Calculated properties

GGA-PBE predicts that MgO6Si2Zn in R3, no. 146 has a C13 of 71.22 GPa, a C33 of 301.9 GPa, a C44 of 57.93 GPa and a ν_VRH of 0.281.
GGA-PBEsol predicts that MgPbSSe in R3m, no. 160 has a C13 of 46.40 GPa, a C33 of 104.0 GPa and a C44 of 41.68 GPa.
GGA-PBEsol gives GaInN3Sc in P3m1, no. 156 a C13 of 101.0 GPa, a C33 of 397.8 GPa, a C44 of 95.14 GPa, a ν_VRH of 0.278, an aggregate compressional wave velocity V_P of 7.125 km/s and a transverse wave speed c_T in a polycrystalline solid of 3.952 km/s.
GFN1-xTB (tight binding) predicts that Mo4S7Se in P3m1, no. 156 (remark: doubtful: it relaxed to a cell whose proportions differ from the given one's by over 8%) has a C13 of 11.15 GPa, a C33 of 78.98 GPa and a C44 of 6.72 GPa.
GGA-PBE gives RuFe2Ni in P4/mmm a C13 of 128.8 GPa, a C33 of 127.2 GPa, a C44 of 94.48 GPa and a maximum site-projected spin moment of 2.708 μB.
GGA-PBE gives Cd3Mg3SeTe5 in P3m1, no. 156 a C13 of 23.87 GPa, a C33 of 59.97 GPa and a C44 of 11.16 GPa.
GGA-PBEsol gives Cd6S5Se in P3m1, no. 156 a C13 of 44.02 GPa, a C33 of 92.78 GPa, a C44 of 14.41 GPa and a ν_VRH of 0.372.
GGA-PBE gives HfTiN2 in P-6m2 a C13 of 112.1 GPa, a C33 of 578.9 GPa, a C44 of 97.19 GPa, a ν_VRH of 0.261, an aggregate compressional wave velocity V_P of 6.816 km/s and a transverse wave speed c_T in a polycrystalline solid of 3.877 km/s.